Crystal; Space group; Case; Functional; Remark; Result
Al2Ga2P3Sb; R3m; under +6.75% shear between [0001] and [1-100]; GGA-PBEsol; "doubtful: differences from other cells or methods may come from unequal k-meshes, smearings or other settings; without LO-TO splitting"; highest optical phonon frequency at Γ 432 cm^-1
Al3BaIn; F222; -; BEEF-vdW; -; volume 25.4 A^3/atom
chalcopyrite BeGeN2; -; -; AM05; doubtful; electron band mass 0.38 mₑ
RbTlBa2Br6; R3; -; GGA-PBEsol; without LO-TO splitting; highest optical phonon frequency at Γ 131 cm^-1
BaNi2P2; I4/mmm; (001) in-plane biaxial strain of +3.6%, no out-of-plane cell relaxation; HSE; "doubtful: it relaxed to a cell whose proportions differ from the given one's by over 8%; without LO-TO splitting"; highest optical phonon frequency at Γ 309 cm^-1
CuPdTa; P-6m2; constrained to the TaNiCu lattice; r²SCAN+rVV10; -; "density of electronic states g(E) within roughly 0.2 eV on either side of the Fermi level 0.552 states/eV per atom; Fermi-surface average of vF 5.525 10⁵ m/s; Drude plasma energy ħω_p averaged over directions 6.668 eV; Drude ħω_p (ab-plane component) 6.062 eV; intraband plasma frequency ωp (E ∥ c) 7.740 eV; direction-averaged ρλ 7.412 10⁻¹⁶ Ω m²"
CuNa2PS4; I-4; constrained to the Ag2CuPS4 lattice; DD-RSH-CAM; -; theoretical lowest direct band-gap energy E_dir 4.620 eV
NbPdPtRu; Pmmm; -; TM; -; "density of electronic states g(E) within roughly 0.2 eV on either side of the Fermi level 0.687 states/eV per atom; Fermi-surface average of vF 3.474 10⁵ m/s"
F4O2Rb2Se; I4/mmm; -; DFT-LDA; -; volume 15.3 A^3/atom
GaIrV6; Pm-3; -; SCAN; -; volume 13.2 A^3/atom
InRh4V4Zn3; I4mm; -; optPBE-vdW; doubtful: it relaxed to a cell whose proportions differ from the given one's by over 8%; enthalpy of formation -0.30 eV atom⁻¹
antiperovskite AuORb3; Pm-3m; -; GGA-PBEsol; -; enthalpy of formation -0.63 eV atom⁻¹